Relaxed structures from a DFT study of the gas-phase protolysis Pt(MeCp)(CH3)3 + (CH3)2NNH2 → Pt(CH3N(CH3)NH)(MeCp)(CH3)2 + CH4

They can include metastable forms and fragments. Learned potentials proposed many of the starting structures.

A free molecule (10 C, 20 H, 2 N and 1 Pt atoms, singlet), relaxed in ωB97X-D3(BJ):
33
pbc="F F F"
Pt 0.511 -0.752 -0.477
C -0.338 -0.867 -2.335
H -1.381 -1.208 -2.245
H 0.216 -1.583 -2.96
H -0.335 0.111 -2.839
C 2.233 -0.348 -1.516
H 2.633 -1.265 -1.975
H 2.052 0.394 -2.307
H 2.967 0.067 -0.811
C 0.21 0.045 2.831
H -0.258 -0.288 3.771
H 1.218 0.42 3.057
H -0.389 0.867 2.411
C 0.265 -1.08 1.845
C -0.87 -1.634 1.147
H -1.906 -1.326 1.282
C -0.397 -2.682 0.305
H -1.007 -3.299 -0.354
C 1.024 -2.751 0.427
H 1.677 -3.463 -0.074
C 1.42 -1.77 1.409
H 2.438 -1.575 1.745
C -2.057 1.57 -0.679
H -2.937 1.945 -0.133
H -2.226 0.512 -0.925
H -1.966 2.14 -1.63
N -0.871 1.691 0.15
C -0.672 3.056 0.613
H 0.22 3.091 1.254
H -1.55 3.383 1.194
H -0.522 3.77 -0.225
N 0.317 1.258 -0.491
H 0.283 1.571 -1.465
